First-principles data

Within r2SCAN+D4, Ga substituting for Zn (site 5 of 5) in Mg3Zn5S5Te3 (space group P3m1) (1 in 15) (remark: doubtful: the moment doesn't fit the electron count, so bands are partly filled on this k-mesh) is found to have a M_tot per cell of 0.875 Bohr magnetons and a maximum atom-resolved spin moment of 0.207 Bohr magnetons.

Al₃Co (space group #136) was studied in PET-OMat-S (machine-learned potential), where its K0 equals 108 GPa.

Within HSE06, the Sr_In defect in chalcopyrite InCuTe₂ (1 in 8) (remark: doubtful) is found to have a substitution energy E_sub of -0.76 eV.

a (110)-oriented Al₄Ir₅Hf surface (space group #123) (6.3 Å film) was studied in PBEsol, where its work function equals 4.85 eV.